First-principles data

IrNiSi4 (P4/mmm); PET-OMat-S (machine-learned potential); shear modulus (VRH average): 41.32 GPa; aggregate Young's modulus Y (VRH): 114.2 GPa; elastic stiffness c11: 226.3 GPa; elastic stiffness c12: 103.2 GPa; elastic stiffness c13: 144.6 GPa; elastic stiffness c33: 214.5 GPa